Calculated properties

BaSrZr₂S₆ in P6̄m2, with the lattice vectors of BaSrTi₂S₆; PBEsol; avg. NN distance rNN: 2.660 Å; ⟨dNN⟩ (Zr site, 6-fold coordination): 2.502 Å
lithium niobite in P6₃/mmc, (112̄0) biaxial strain, ε∥ = +2%, ε⊥ = 0; HSE06@PBE; calculated min. direct gap: 2.233 eV
GeSnSe₄, isolated sheet, with the lattice vectors of ZrSnSe₄; PBE; CBM depth below vacuum: 5.73 eV
Ga₄Al₃As₇ in Cm, (100) plane strained biaxially by +2.4%; MACE-MPA-0 (machine-learned potential); atomic volume: 24.3 Å³/atom